Computed values

low-density amorphous InGaZnO₄ (5.24 g/cm³), O atom (bonded to 1 In, 1 Ga and 1 Zn at 1.83 to 2.10 Å), quenched structure 1, no defects by r²SCAN (remark: such values missed their lab check; a learned potential made the glass) => ¹⁷O QCC (C_Q) 5.52 MHz, electric field gradient asymmetry parameter 0.37